Computed values

amorphous In-Ga oxide (In:Ga = 1:2), O atom (bonded to 1 In and 2 Ga; 2.95 Å from the defect) at an O vacancy (charge +2; the missing O was bonded to 2 Ga; nearest metals Ga at 1.9 Å, Ga at 2.7 Å, Ga at 2.8 Å, In at 2.8 Å and Ga at 3.1 Å)
functional: DFT-r2SCAN
remark: not checked against measurements; a learned potential made the glass; without the cell's charged background, about 0.2 eV higher per unit of positive charge; with the core hole its sign may differ
initial-state O 1s core-level shift (CLS) from the mean O binding energy in the defect-free film: 0.00 eV
O 1s BE shift (initial state only, same atom, defective minus pristine): -0.20 eV

amorphous In-Ga oxide (In:Ga = 1:5), O atom (bonded to 4 Ga; 2.75 Å from the defect) at an O vacancy holding one H (charge +1; as H on metal; the missing O was bonded to 1 In and 2 Ga; nearest metals Ga at 1.6 Å, In at 2.3 Å, Ga at 2.7 Å, Ga at 2.9 Å and Ga at 3.2 Å)
functional: DFT-r2SCAN
remark: not checked against measurements; a learned potential made the glass; includes a lasting rearrangement of the glass; without the cell's charged background, about 0.2 eV higher per unit of positive charge; with the core hole its sign may differ
initial-state O 1s core-level shift (CLS) from the mean O binding energy in the defect-free film: 0.40 eV
O 1s BE shift (initial state only, same atom, defective minus pristine): 0.38 eV